Calculated properties

Q: What does r2SCAN+rVV10 give for Tl3SbSe3 [P213]?
A: The net magnetization is 0.00 μB/atom.

Q: What does r2SCAN+rVV10 give for sodium titanium nickel hydride (Na2TiNiH6) [No. 123] (remark: the magnetic order is undecided)?
A: The net magnetization is 0.07 μB/atom.

Task: estimate the DFT-r2SCAN result for NaAg2 [Fd-3m].
Answer: net magnetization 0.00 μB/atom

Task: estimate the DFT-r2SCAN result for intermetallic NaHgBi [No. 186].
Answer: net magnetization 0.00 μB/atom